First-principles data

[r2SCAN+rVV10] C6H7K2NO9S [P-1]: bulk modulus divided by modulus of rigidity = 2.97, longitudinal sound velocity v_L = 4.12 km s⁻¹, transverse sound velocity = 1.99 km s⁻¹, average sound speed v_avg = 2.23 km s⁻¹, θ_D = 295 K, minimum lattice contribution to the thermal conductivity = 0.89 W/m·K
[r2SCAN+rVV10] K3Ta2AsSe11 [Cc]: mean net atomic charge of K from Bader analysis = 0.84 e, mean net atomic charge of Ta from Bader analysis = 1.86 e, mean net atomic charge of As from Bader analysis = 0.44 e, mean net atomic charge of Se from Bader analysis = -0.61 e
[r2SCAN] LaZnGa2Al [I-4m2]: ρλ product along the least favorable axis = 24.0 ×10⁻¹⁶ Ω m²
[r2SCAN+rVV10] CaHfSb2 [R3m], 121Sb nuclear gamma resonance (NGR) spectrum: average Mössbauer isomer shift (IS) referenced to InSb = 1.25 mm/s
[r2SCAN] Pt2Ga2Bi [I4/mmm]: real dielectric function ε_1(633 nm) = -12, Im(ε) at 633 nm = 20
[r2SCAN] Ir2Zn5 [C2/c]: theoretical E_g^SOC = 0.00 eV
[r2SCAN] Y2IrSn [P21/m]: ħω_p = 2.64 eV, root mean square (RMS) electron velocity on the Fermi surface = 4.09 ×10⁵ m/s, ρλ = 30.4 ×10⁻¹⁶ Ω m², minimum plasma frequency = 1.86 eV, largest principal plasma frequency = 3.58 eV, resistivity × MFP along the best axis = 17.4 ×10⁻¹⁶ Ω m²
[r2SCAN] Hf2CAs [R3m]: ħω_p = 4.15 eV, root mean square (RMS) electron velocity on the Fermi surface = 4.77 ×10⁵ m/s, ρλ = 14.0 ×10⁻¹⁶ Ω m², minimum plasma frequency = 3.11 eV, largest principal plasma frequency = 4.58 eV, resistivity × MFP along the best axis = 11.7 ×10⁻¹⁶ Ω m²
[r2SCAN shifted to the HSE06 gap] pabstite (BaSnSi3O9): n(E ⊥ c) at 589 nm = 1.65, refractive index at 589 nm for light polarized along c = 1.63; vs experiment: refractive index = 1.685 (pabstite, at 589 nm, in the basal plane), refractive index = 1.674 (pabstite, at 589 nm, along c)
[r2SCAN+rVV10 shifted to the HSE06 gap] RbIn2AcBr6 [R3]: absorption threshold for vertical transitions at α = 1 μm⁻¹ = 4.10 eV, theoretical optical absorption onset relative to E_g = 0.18 eV, absorption threshold for vertical transitions at α = 10 μm⁻¹ = 4.14 eV, direct contribution to the absorption coefficient at 589 nm = 0.00 per μm, ideal PCE at 0.5 μm absorber thickness (direct transitions only) = 0.0 %
[r2SCAN] LuTiSi [P4/nmm]: saturation magnetization = 0.10 T, spin polarization at the Fermi level = -33 %
[r2SCAN] Fe2CrAl [P4/mmm]: L* = 80, CIE a* = -2, yellowness (b*) = 0.00, chroma C* = 2